DFT results

1. tetragonal CdPd<sub>3</sub> (I4/mmm): DFT (r2SCAN) mean atomic volume 15.9 Å^3/atom
2. delafossite FeAgO<sub>2</sub> (R-3m): DFT (r2SCAN) net magnetization 0.00 μB per atom
3. monoclinic TaSeS<sub>2</sub> (P2<sub>1</sub>/m): vdW-DF3-opt2 mean atomic volume 19.4 Å^3/atom
4. tetragonal BeLiP (P4/nmm): r²SCAN+rVV10 wavenumber of the lowest optical phonon at the Γ point 206 1/cm, frequency of the highest optical mode at the Γ point (LO–TO splitting included) 638 1/cm, mean polar phonon frequency 288 1/cm
5. cubic OsTaSb (F-43m): DFT (r2SCAN) net magnetization 0.00 μB per atom
6. α-Bi2O2(SeO3) (Aem2): DFT (r2SCAN) theoretical E<sub>gap</sub> 3.43 eV
7. cubic ZnRh<sub>2</sub>Co (Fm-3m): DFT (r2SCAN) ferromagnetic stabilization energy relative to the lowest competing magnetic order 80 meV per magnetic atom
8. orthorhombic SnBa<sub>3</sub>S (Pnma): r²SCAN+rVV10 net magnetization 0.00 μB per atom